gas-phase dissociative ionization e⁻ + Ru(EtCp)Et(CO)2 → Ru(EtCp)Et(CO) + CO⁺ + 2 e⁻
functional: ωB97M-V//ωB97X-D3(BJ)
remark: not checked against measurements
thermochemical threshold energy at 0 K: 15.58 eV

gas-phase reaction e + HfH₃(SH) → HfH₂(SH) + H⁺ + 2e
functional: r2SCAN-D4//ωB97X-D3(BJ)
remark: not checked against measurements
thermochemical threshold energy at 0 K: 16.85 eV

gas-phase ion-pair formation e⁻ + Mn(MeCp)(CO)2 → Mn(CO)2⁺ + MeCp⁻ + e⁻
functional: PBE0-D3(BJ)//ωB97X-D3(BJ)
remark: not checked against measurements; a ground state's spin is unsure
thermochemical threshold energy at 0 K: 8.42 eV

gas-phase ion-pair formation e⁻ + Ge(tBu)Cl3 → GeCl3⁻ + tBu⁺ + e⁻
functional: ωB97M-V//ωB97X-D3(BJ)
remark: not checked against measurements
thermochemical threshold energy at 0 K: 5.86 eV

gas-phase dissociative ionization e⁻ + HfMeCl → HfMe⁺ + Cl + 2 e⁻
functional: ωB97M-V//ωB97X-D3(BJ)
remark: not checked against measurements; spin-contaminated
thermochemical threshold energy at 0 K: 11.55 eV

gas-phase ion-pair formation e⁻ + AlMe2(OEt) → AlMe(OEt)⁺ + CH3⁻ + e⁻
functional: r2SCAN-D4//ωB97X-D3(BJ)
remark: not checked against measurements
thermochemical threshold energy at 0 K: 9.82 eV

gas-phase dissociative ionization e⁻ + GaH2(OiPr) → GaH2 + OiPr⁺ (rearranged) + 2 e⁻
functional: PBE0-D3(BJ)//ωB97X-D3(BJ)
remark: not checked against measurements
thermochemical threshold energy at 0 K: 9.54 eV

gas-phase reaction e + TeO₂Cl₂ → TeO₂Cl + Cl⁺ + 2e
functional: B2GP-PLYP-D3(BJ)//ωB97X-D3(BJ)
remark: not checked against measurements
thermochemical threshold energy at 0 K: 15.19 eV

gas-phase ion-pair formation e⁻ + HfCl3(NMe2) → HfCl3⁺ + NMe2⁻ + e⁻
functional: PBE0-D3(BJ)//ωB97X-D3(BJ)
remark: not checked against measurements
thermochemical threshold energy at 0 K: 11.45 eV

gas-phase reaction e + TeO₂F → TeOF + O⁺ + 2e
functional: PBE0-D3(BJ)//ωB97X-D3(BJ)
remark: not checked against measurements
thermochemical threshold energy at 0 K: 16.29 eV

dissociative electron capture by gaseous CoI₃ to give CoI₂⁻ and atomic iodine
functional: ωB97M-V//ωB97X-D3(BJ)
remark: not checked against measurements; unsure, as CCSD(T) disagrees
thermochemical threshold energy at 0 K: -2.42 eV

gas-phase dissociative electron attachment e⁻ + WCl5(OEt) → WCl4(OEt)⁻ + Cl
functional: PBE0-D3(BJ)//ωB97X-D3(BJ)
remark: not checked against measurements
thermochemical threshold energy at 0 K: -0.35 eV

gas-phase dissociative ionization e⁻ + AlHMeCl → AlHMe + Cl⁺ + 2 e⁻
functional: CCSD(T)//ωB97X-D3(BJ)
remark: not checked against measurements
thermochemical threshold energy at 0 K: 18.11 eV

gas-phase ion-pair formation e⁻ + BCl2(OMe) → BCl2⁺ + OCH3⁻ + e⁻
functional: PBE0-D3(BJ)//ωB97X-D3(BJ)
remark: not checked against measurements
thermochemical threshold energy at 0 K: 11.64 eV

electron-induced dipolar dissociation of gaseous TaCl₄(OAc) into Cl⁻ and TaCl₃(OAc)⁺
functional: B2GP-PLYP-D3(BJ)//ωB97X-D3(BJ)
remark: not checked against measurements
thermochemical threshold energy at 0 K: 7.07 eV

dissociative ionization of gaseous PdCl by electron impact to give Pd + Cl⁺ + 2 e⁻
functional: ωB97M-V//ωB97X-D3(BJ)
remark: not checked against measurements
thermochemical threshold energy at 0 K: 15.79 eV

gas-phase dissociative electron attachment e⁻ + HfCl3(NEtMe) → HfCl3⁻ + NEtMe
functional: ωB97M-V//ωB97X-D3(BJ)
remark: not checked against measurements
thermochemical threshold energy at 0 K: 2.88 eV

gas-phase dissociative ionization e⁻ + CH3C≡CH → C2H⁺ + CH3 + 2 e⁻, parent molecule: propyne
functional: B2GP-PLYP-D3(BJ)//ωB97X-D3(BJ)
remark: this method's mean absolute error is over its lab check's limit
thermochemical threshold energy at 0 K: 16.97 eV

gas-phase dissociative electron attachment e⁻ + n-C6H14 → CH3CH2CH2CH2CH2⁻ + CH3, parent molecule: hexane
functional: PBE0-D3(BJ)//ωB97X-D3(BJ)
remark: not checked against measurements
thermochemical threshold energy at 0 K: 3.86 eV

gas-phase dissociative electron attachment e⁻ + ZrF2(NMe2) → ZrF2 + NMe2⁻
functional: r2SCAN-D4//ωB97X-D3(BJ)
remark: not checked against measurements; a ground state's spin is unsure
thermochemical threshold energy at 0 K: 3.58 eV

gas-phase reaction e + NiOF → NiF + O⁺ + 2e
functional: ωB97M-V//ωB97X-D3(BJ)
remark: not checked against measurements
thermochemical threshold energy at 0 K: 17.45 eV

dissociative electron capture by gaseous MoS₃ to give MoS₂⁻ and atomic sulfur
functional: ωB97M-V//ωB97X-D3(BJ)
remark: not checked against measurements; unsure, as CCSD(T) disagrees
thermochemical threshold energy at 0 K: 1.32 eV

gas-phase ion-pair formation e⁻ + Bi(vinyl)3 → Bi(vinyl)2⁺ + C2H3⁻ + e⁻
functional: CCSD(T)//ωB97X-D3(BJ)
remark: not checked against measurements
thermochemical threshold energy at 0 K: 8.74 eV

gas-phase dissociative ionization e⁻ + AlMe2(SiH3) → AlMe2⁺ + SiH3 + 2 e⁻
functional: ωB97M-V//ωB97X-D3(BJ)
remark: not checked against measurements
thermochemical threshold energy at 0 K: 9.08 eV

gas-phase dissociative electron attachment e⁻ + InMe(SMe) → In(SMe) + CH3⁻
functional: ωB97M-V//ωB97X-D3(BJ)
remark: not checked against measurements
thermochemical threshold energy at 0 K: 0.85 eV

gas-phase dissociative ionization e⁻ + AsMe2(NCO) → AsMe2 + NCO⁺ + 2 e⁻
functional: PBE0-D3(BJ)//ωB97X-D3(BJ)
remark: not checked against measurements
thermochemical threshold energy at 0 K: 15.20 eV

H⁻ production by DEA to gas-phase NH₂Cl with NHCl as the neutral fragment
functional: CCSD(T)//ωB97X-D3(BJ)
remark: not checked against measurements
thermochemical threshold energy at 0 K: 3.16 eV

electron-induced dipolar dissociation of gaseous GaCl₂(NH₃) into Cl⁻ and GaCl(NH₃)⁺
functional: CCSD(T)//ωB97X-D3(BJ)
remark: not checked against measurements
thermochemical threshold energy at 0 K: 7.15 eV

gas-phase dissociative electron attachment e⁻ + GeH2Ph → GeH2⁻ + Ph
functional: B2GP-PLYP-D3(BJ)//ωB97X-D3(BJ)
remark: not checked against measurements
thermochemical threshold energy at 0 K: 1.72 eV

the gas-phase dissociative electron attachment e⁻ + AlCl(OSiH3) → AlCl⁻ + SiH3O
functional: r2SCAN-D4//ωB97X-D3(BJ)
remark: not checked against measurements
thermochemical threshold energy at 0 K: 3.50 eV

gas-phase dissociative ionization e⁻ + Sn(iPr)(NMe2) → Sn(iPr) + NMe2⁺ + 2 e⁻
functional: B2GP-PLYP-D3(BJ)//ωB97X-D3(BJ)
remark: not checked against measurements; a ground state's spin is unsure; the ion is taken intact, though it has a lower isomer
thermochemical threshold energy at 0 K: 11.60 eV

gas-phase dissociative electron attachment e⁻ + TiCl3(OiPr) → TiCl3 + OiPr⁻
functional: r2SCAN-D4//ωB97X-D3(BJ)
remark: not checked against measurements
thermochemical threshold energy at 0 K: 2.62 eV